Calculated properties

Hf6Zn4CdSi (No. 65) / r²SCAN+SOC (remark: doubtful: it includes the strain energy of another functional's geometry) / formation energy per atom: -0.20 eV atom⁻¹
In3GaS4Te2 (Cm) / PET-OMAD-S (machine-learned potential) / formation energy per atom: -0.42 eV atom⁻¹